Simulation summary

When the Ruddlesden-Popper phase Ba4Ti3O10 ((001) film at +2% biaxial strain, space group Fmm2, the ideal Ruddlesden-Popper cell's axes a ≤ b) is calculated with PBEsol (remark: the same calculation in r2SCAN+rVV10 missed its lab check; the cell is polar, so this may be a frozen ferroelectric's response; r2SCAN+rVV10 missed a lab check of how strain shifts anatase's soft mode), the soft-mode wavenumber along a is 144 1/cm, the soft phonon frequency for polarization along b is 144 1/cm, the soft-mode frequency (E ∥ c) is 170 1/cm, the relative contribution of the soft mode to the lattice dielectric constant along a is 0.30, the ratio of the soft-mode dielectric strength to the ionic permittivity along b is 0.30 and the soft-mode fraction of the ionic dielectric constant along c is 0.25. We ran HISS on a sulfur substitutional on oxygen adjacent to a vacancy on the oxygen sublattice in monoclinic HfO2 [P21/c, No. 14] (on the O site with 3 Hf neighbours at a mean 2.08 Å and the O site with 3 Hf neighbours at a mean 2.08 Å, net spin 1 μB at charge +3 and 0 μB at charge +2, in a metastable form at charge +3) (remark: it has rearranged away from the named sites; one charge is never the lowest (negative U); such values missed their lab check) and found that its vertical emission energy for radiative capture of an electron by the defect in charge state +3 is 4.06 eV and its vertical absorption energy for exciting an electron from the defect at charge +2 to the conduction band is 6.53 eV. We ran r2SCAN+rVV10//rev-vdW-DF2 on the reaction MoCp(CO)2(NO)* → Mo(cyclo[CCHCHCHCH])(CO)2(NO)* + H* on Mo(321) precovered with 10.8 NH per nm² (1.67 nm² cell) (remark: the same calculation in rev-vdW-DF2 missed its lab check on clean surfaces' barriers; the surface itself rearranges; an adsorbed state may be short-lived; it may split as it lands; the barrier may be far too high, as the path may not begin at the reactant's lowest pose) and found that its intrinsic activation energy of the surface step, from the adsorbed reactant is 1.20 eV. We ran PBE0-D3(BJ)/SMD//B3LYP-D4 on the aqueous cleavage of the Si-C bond of Si(OSiH3)(OH)2-CH3 (a cluster model of a low-k organosilicate) by H3PO4 (3 further explicit waters, etchant at 1 mol/L, direct path with no adduct) (remark: this method missed its lab check; the change with temperature is unreliable; a lower path may exist) and found that its log10 of the pseudo-first-order Eyring rate constant per bond in s⁻¹ at 80 °C and 1 mol/L etchant is -14.9 and its log10 of the pseudo-first-order Eyring rate constant per bond in s⁻¹ at 160 °C and 1 mol/L etchant is -11.7. We ran PW6B95-D3(BJ)//ωB97X-D3(BJ) on the reactant complex of the gas-phase ligand exchange Ti(N(CH3)2)3Cp + Al(CH3)3 → Ti(N(CH3)2)2(CH3)Cp + Al(N(CH3)2)(CH3)2 (singlet) (remark: not checked against measurements) and found that its H − H(separated reactants) at 298 K is -95.1 kJ/mol. When the rupture of the Si–Si bond in SiH(SiH3)F-SiH3 (a cluster representing silicon) by hydrolysis in aqueous medium with NH3 as promoter (3 further explicit waters, etchant at 1 mol/L, associative path) is calculated with ωB97M-V/C-PCM//B3LYP-D4 (remark: this method missed its lab check), the Gibbs free energy of activation ΔG‡ at 25 °C for the greatest climb from the reactants or any previously reached minimum is 50.9 kJ/mol and the log10 of the pseudo-first-order Eyring rate constant per bond in s⁻¹ at 25 °C and 1 mol/L etchant is 3.9. We ran r2SCAN+rVV10 on the band of the symmetric C-H stretch of CH3 bonded to Ga (2 modes per cell) at the reacting site after the step GaMe3 → GaMe2* + Me* on pristine Ru(0001) slab (1.0 nm² cell) (remark: such values missed their lab check in r2SCAN+rVV10; the product may have lower forms) and found that its intensity-weighted average harmonic wavenumber is 2996 1/cm, its anharmonic frequency (Morse estimate) is 2867 1/cm and its harmonic frequency with H replaced by D is 2146 1/cm. When the aqueous cleavage of the Si-Si bond of SiH2-Si on an edge of a ten-atom silicon cage capped with H, as on a (100) face (a cluster model of silicon), by water (helped by NH3) (3 further explicit waters, etchant at 1 mol/L, direct path with no adduct) is calculated with ωB97M-V/SMD//B3LYP-D4 (remark: this method missed its lab check), the Gibbs free energy of activation ΔG‡ at 25 °C for the greatest climb from the reactants or any previously reached minimum is 74.1 kJ/mol, the log10 of the pseudo-first-order Eyring rate constant per bond in s⁻¹ at 25 °C and 1 mol/L etchant is -0.2 and the log_10 of the per-bond second-order Eyring rate constant (M⁻¹ s⁻¹) at 25 °C in the dilute limit is -0.2. We ran PBE0-D3(BJ)//ωB97X-D3(BJ) on the gas-phase TiH3F + SiH4 ligand-exchange product complex before dissociation into TiH4 and SiH3F (singlet) (remark: not checked against measurements) and found that its H − H(separated reactants) at 298 K is 42.7 kJ/mol. We ran r2SCAN on a Ga atom (neighbours O at 1.88, 1.92, 1.96 and 1.97 Å; H at 1.68 Å; nearest metal Zn at 2.78 Å; 1.68 Å from the defect) at an O vacancy with one H 2.3 Å away (charge 0; as H on metal; the missing O was bonded to 3 Ga; the metals nearest to the vacant site are Ga at 1.8 Å, Ga at 2.0 Å, Ga at 2.2 Å, Ga at 3.1 Å and Zn at 3.4 Å) in amorphous oxide of Ga and Zn in the atomic ratio 5:1 (remark: a learned potential made the glass; this form is never the stable one in HSE06) and found that its s-channel spin population in the atom's projector augmented-wave sphere is -0.002 electrons, its l = 1 projected spin population in the atom's PAW augmentation sphere is 0.003 electrons and its d-orbital spin population in the atom's PAW sphere is 0.006 electrons. We ran rev-vdW-DF2 on TaF5/TaSi2(10-12) (Si termination, N(CH3)2 precoverage 3.9 nm⁻²) (1.53 nm² cell) (remark: this method missed its lab check on clean surfaces; it binds differently on the clean surface) and found that its adsorption energy relative to that on the clean surface (positive = destabilized) is 0.39 eV. We ran DD-PBE0 on HSE06 geometries on Pt on Ti's site in tetragonal SrTiO3 [I4/mcm] (charge +1, spin 1/2, about C1 symmetry, nucleus: Ti with 6 O at 1.84 to 2.07 Å, 3.98 Å from the atom with the most spin) (remark: hardly checked against measurements for such a metal; some of the distortion may be the host's own) and found that its isotropic part of the ⁴⁷Ti hyperfine tensor is 0.62 MHz and its ⁴⁷Ti anisotropic hyperfine coupling b (A∥ = a + 2b) is 0.03 MHz. When an O atom (neighbours Ga at 1.80 Å (which has 4 O), Ga at 1.88 Å (5 O), Ga at 1.96 Å (6 O)) in amorphous In-Ga-Zn-O (In:Ga:Zn = 3:2:1) (defect-free, quenched sample 2, 1 eV broadening, energy scale calibrated to ZnO's measured peak) is calculated with LAK with a full core hole on r2SCAN geometries (remark: not checked against measurements; a learned potential made the glass), the oxygen K-edge photoabsorption cross section at peak 1 of 3 is 1.11 Mb, the O K-edge XAS peak cross-section (peak 2 of 3) is 1.05 Mb and the peak absorption cross section σ_peak at the oxygen K edge (3rd peak out of 3) is 0.56 Mb. We ran PBEsol on HSE06 geometries on an aluminum substitutional on silicon adjacent to a phosphorus substitutional on silicon in zircon-type HfSiO4 (charge -1, spin 1/2, about C1 symmetry, nucleus: O with 1 P at 1.69 Å and 2 Hf at 2.11 to 2.17 Å, 1.69 Å from the atom with the most spin) (remark: this charge is never the stable one) and found that its isotropic ¹⁷O hyperfine constant A_iso is -139 MHz, its anisotropic ¹⁷O hyperfine coupling constant b (A∥ = a + 2b) is -24.7 MHz, its ¹⁷O CQ is -3.91 MHz and its spin-up minus spin-down electron count in the atom's Voronoi cell is 0.163 electrons. We ran B3LYP-D4/C-PCM on the second transition state in the aqueous cleavage of the Si-N bond of Si(NH2)2(OH)-NHSiH3 (a cluster model of silicon nitride) by acid hydrolysis with H3O⁺ (1 further explicit water, etchant at 1 mol/L, associative path; at this point: 2 H transfers) and found that its interatomic distance r(Si-N) for the bond to the departing group is 1.719 Å and its magnitude of the imaginary vibrational frequency is 872 1/cm. We ran binary-encounter-Bethe (BEB) theory on G0W0 levels//ωB97X-D3(BJ) on gaseous InS (name: indium monosulfide) (remark: this method missed its lab check) and found that its maximum total electron ionization cross section σ_max is 9.26 Å². We ran r2SCAN on an iron substitutional on gallium adjacent to lithium at an interstitial site in wurtzite GaN [P63mc, No. 186] (charge 0, Cs symmetry, local vibrational mode: the 5th highest of 6, mostly of atoms other than the defect's Li, in a phonon gap) (remark: its lab check passed, but had no case like this) and found that its Δω_harm (⁷Li → ⁶Li at the defect) is 0.3 1/cm. We ran r2SCAN+rVV10 on a lone molybdenum adatom on otherwise adsorbate-free β-Si3N4(0001) (remark: the surface is metastable, as it has a lower form) and found that its shortest distance to an N atom at the transition state of the lowest-barrier hop is 1.76 Å, its elevation above the unadsorbed surface's outermost atom at the activated state of the easiest hop is 1.23 Å, its q_Bader at the saddle point of the easiest hop is 0.93 e and its Hirshfeld spin moment (absolute value) of the diffusing adatom at the top of the lowest hopping barrier is 2.69 Bohr magnetons. We ran binary-encounter-Bethe (BEB) theory on G0W0 levels//ωB97X-D3(BJ) on gaseous ReF2 (name: rhenium difluoride) (remark: not checked against measurements) and found that its electron-impact total ionization cross section (TICS) at 10 eV is 0.0184 Å², its electron-impact total ionization cross section (TICS) at 12 eV is 0.256 Å², its electron-impact total ionization cross section (TICS) at 15 eV is 0.973 Å², its electron-impact total ionization cross section (TICS) at 20 eV is 2.67 Å², its electron-impact total ionization cross section (TICS) at 30 eV is 5.02 Å² and its electron-impact total ionization cross section (TICS) at 50 eV is 7.08 Å². When silver at an interstitial site in α-As2Se3 is calculated with HSE06 (remark: a lower state may be missing; this method missed its lab check), the most positive stable charge state is 1 e and the minimum stable charge q_min is -1 e. We ran harmonic transition-state theory on RPBE//rev-vdW-DF2 on the reaction Zr(CH3C(CH2)CH3)CpCl2* → ZrCpCl2* + CH3C(CH2)CH3* on Al-terminated D023-ZrAl3(110) and found that its 300 °C reverse rate constant per site at unit coverages, log10(k/s⁻¹) is -0.7. When monoclinic (P21/c) ZrO2 with Sc on 12.5% of the cation sites and compensating vacancies on 3.12% of the O sites (clamped to the polar phase's (001) plane at 0% biaxial strain, in its own lowest orientation, one quasi-random Zr28Sc4O62 cell) is calculated with r2SCAN+rVV10, the ECN of Sc is 6.1, the mean bond length at Sc sites is 2.122 Å, the ECN of Zr is 6.5, the mean bond length at Zr sites is 2.131 Å, the ECN of O is 3.4 and the mean bond length at O sites is 2.131 Å. When an In atom (bonded to 6 O; 3.95 Å from the defect) at an O vacancy (charge 0; the missing O was bonded to 4 In; nearest metals In at 1.7 Å, In at 2.3 Å, In at 2.6 Å, In at 2.7 Å and Ga at 2.9 Å) in amorphous oxide of In and Ga in the atomic ratio 3:1 is calculated with LAK on r2SCAN geometries (remark: such values missed their lab check, which had only other elements; a learned potential made the glass; it may ionize in a larger cell), the ¹¹⁵In NMR quadrupolar coupling parameter C_Q is 166 MHz. When a cadmium substitutional on gallium adjacent to a cadmium substitutional on gallium in zinc-blende GaP (in its lowest form at each charge) is calculated with r2SCAN (remark: the pair may not be bound; not checked against measurements), the (-/2-) double acceptor level above the valence band is 0.48 eV, the ∂(ε(-1/-2) − E_VBM)/∂P is 5 meV/GPa and the d[EC − ε(-1/-2)]/dP is -24 meV/GPa. When gaseous RhCl(CO)2 (name: dicarbonylchlororhodium) is calculated with binary-encounter-Bethe (BEB) theory on Hartree-Fock orbitals with an ωB97M-V threshold (remark: not checked against measurements), the electron-impact total ionization cross section (TICS) at 10 eV is 0.0531 Å². We ran HSE06 on B on Si's site next to N on O's site in Si2N2O [Cmc21] (charge +1, spin 1/2, about C1 symmetry, nucleus: B with 3 N at 1.47 to 1.48 Å, part of the defect, 3.42 Å from the atom with the most spin) (remark: in a test radical the isotropic part was over 25% off the all-electron value) and found that its principal ¹¹B hyperfine coupling constant of smallest magnitude is -0.52 MHz, its intermediate-magnitude principal value of the ¹¹B hyperfine tensor is -0.58 MHz, its largest-magnitude principal value of the ¹¹B hyperfine tensor is 1.04 MHz and its core-polarization contribution to the ¹¹B isotropic hyperfine coupling constant is 0.00 MHz. When an O atom (bonded to 1 Ga and 2 Zn; 3.63 Å from the defect) at an O vacancy holding one H (charge -1; as H on metal; the missing O was bonded to 1 Ga and 2 Zn; nearest metals Zn at 1.4 Å, Ga at 1.8 Å, Zn at 2.0 Å, Zn at 3.4 Å and In at 3.6 Å) in amorphous In-Ga-Zn-O (In:Ga:Zn = 1:1:4) is calculated with LAK on r2SCAN geometries (remark: such values missed their lab check; a learned potential made the glass; it may ionize in a larger cell; metals trap two of the electrons, and in HSE06 such forms are almost never as stable as charge +1), the oxygen-17 quadrupolar coupling C_Q is 3.63 MHz. When a tantalum substitutional on zirconium in ZrC [Fm-3m, No. 225] is calculated with PBEsol on r2SCAN geometries (remark: not checked against measurements), the defect formation energy of dissolved Ta, chemical potentials fixed by bulk Ta and bulk Zr is 0.14 eV. We ran HSE06 on r2SCAN geometries on an O atom (bonded to 1 In and 3 Zn; 3.10 Å from the defect) at an O vacancy holding two H (charge 0; as two H on metals; the missing O was bonded to 2 In and 2 Zn; nearest metals Zn at 2.1 Å, Zn at 2.1 Å, In at 2.2 Å, In at 2.8 Å and Zn at 3.2 Å) in amorphous In-Zn oxide (In:Zn = 1:5) (remark: such values missed their lab check; a learned potential made the glass) and found that its oxygen-17 quadrupolar coupling C_Q is 2.17 MHz. We ran G0W0@ωB97X-D3(BJ)//ωB97X-D3(BJ) on gaseous GeH2(OH2) (name: aquadihydridogermanium) and found that its ionisation energy of occupied level 1, counted from the highest, degenerate levels grouped is 8.5 eV, its ionisation energy of occupied level 2, counted from the highest, degenerate levels grouped is 10.8 eV, its ionisation energy of occupied level 3, counted from the highest, degenerate levels grouped is 13.9 eV, its ionisation energy of occupied level 4, counted from the highest, degenerate levels grouped is 15.9 eV and its ionisation energy of occupied level 5, counted from the highest, degenerate levels grouped is 17.6 eV. When an In atom (with a share of the trapped electrons; neighbours O at 2.11, 2.25, 2.31 and 2.43 Å; nearest metal In at 2.78 Å; 1.88 Å from the defect) at an O vacancy (charge 0; the missing O was bonded to 3 In; nearest metals In at 1.9 Å, In at 2.0 Å, In at 2.5 Å, Zn at 3.0 Å and Zn at 3.1 Å) in amorphous In-Zn oxide (In:Zn = 2:1) is calculated with r2SCAN (remark: such values missed their lab check, which had only other elements; a learned potential made the glass), the ¹¹⁵In NMR quadrupolar coupling parameter C_Q is -269 MHz and the quadrupolar asymmetry is 0.61. When interstitial O in amorphous InGaZnO4 (cooled at 270 K/ps) (at a site where it rests at charge 0 as a peroxide ion, with O bonded to In at 2.15 Å, In at 2.21 Å, Zn at 2.36 Å, and O bonded to Zn at 1.99 Å, Zn at 2.12 Å) is calculated with HSE06 (remark: a learned potential made the glass; not checked against measurements, and a related check on crystals missed; the RPA puts such levels lower in energy; one site in one model), the (0/2-) transition level below the conduction band is 0.89 eV.